Simulation summary

Formula & Symmetry & System & Functional & Remark & Pair interaction energy (negative = attractive) [eV] \\
\hline
Al$_2$In$_2$Sc$_4$ON$_7$ & Cm, monoclinic & intermediate pair configuration & r2SCAN meta-GGA & doubtful & 0.307 \\
Y6Pd3In22Sn2 & P2 & far pair & PET-MAD-S 1.6 (machine-learned potential) & - & 0.246 \\
Al$_6$Ga$_9$P$_3$As$_{10}$Te$_2$ & P1, triclinic & two solute atoms near each other & HSE06 hybrid DFT & doubtful: it includes the strain energy of another functional's geometry & 0.106 \\
Sn$_4$Nb$_2$S$_6$Se$_5$Cl & P3m1, trigonal & large pair separation & r2SCAN+D3(BJ) & - & 0.198 \\